[r2SCAN meta-GGA] trigonal YZrIr (P31m): electronic density of states near the Fermi level (within about 0.4 eV) = 0.880 states/eV per atom
[OFR2] trigonal Ba3ScRu2O9 (P-3m1), Ca on the Ba site (site 1 of 2), 1 in every 6 substituted (remark: doubtful: it includes the strain energy of another functional's geometry): substitution energy E_sub = 0.70 eV
[HISS+SOC] monoclinic YAgS2(100) (C2/m), d_slab = 13.0 Å: computed direct gap E_g,dir = 3.524 eV
[MACE-MPA-0 (machine-learned potential)] cubic Pd6Ag2B (Fm-3m), neutral vacant B site, pure-element reservoirs, 36-atom supercell: formation enthalpy = 1.74 eV